Simulation summary

GeBiSbTe₄ (space group #160), 2D sheet, 1 layer / rev-vdW-DF2 (remark: doubtful) / ionization potential (IP): 5.4 eV